{"compound": "wurtzite GaN", "space_group": "P63mc", "system": "Ge on Ga's site next to a vacancy of Ga, charge -1, spin 1/2, about Cs symmetry, nucleus: N with 4 Ga at 1.94 to 1.98 Å, 2.97 Å from the atom with the most spin, mean of 2 alike", "method": "r2SCAN on HSE06 geometries", "¹⁴N NQCC [MHz]": -0.06, "atomic spin population (Voronoi partitioning) [electrons]": 0.038}
{"compound": "beta-trisilicon tetranitride", "space_group": "P6₃/m", "system": "Vac_N-C_N complex, charge -1, spin 1/2, on the N site with 3 Si at a mean 1.73 Å and the N site with 3 Si at a mean 1.74 Å, about Cs symmetry, nucleus: N with 3 Si at 1.73 to 1.74 Å, 4.16 Å from the atom with the most spin, mean of 2 alike", "method": "r2SCAN on HSE06 geometries", "¹⁴N NQCC [MHz]": -2.29, "atomic spin population (Voronoi partitioning) [electrons]": 0.004}
{"compound": "wurtzite AlN", "space_group": "P63mc", "system": "vacancy of Al next to interstitial H, charge -1, spin 1/2, about Cs symmetry, nucleus: N with 4 Al at 1.89 to 1.90 Å, 2.88 Å from the atom with the most spin", "method": "r2SCAN on HSE06 geometries", "remark": "the sign means little, as η is near 1", "¹⁴N NQCC [MHz]": 0.10}